A vacancy of Zn in wurtzite ZnO in P63mc (charge +1, spin 3/2, about C3v symmetry, nucleus: Zn with 4 O at 1.94 to 2.01 Å, 2.01 Å from the atom with the most spin, mean of 3 alike) was studied in r2SCAN on HSE06 geometries (remark: the isotropic part lacks core polarization), where its isotropic ⁶⁷Zn hyperfine coupling a equals -7.29 MHz and its axial ⁶⁷Zn hyperfine coupling b (A∥ = a + 2b) equals 0.92 MHz.